Simulation summary

Within r2SCAN+rVV10, a Sb substitutional on S in zinc-blende beryllium sulfide (sublattice concentration 1/27) is found to have an energy of substitution of 5.23 eV.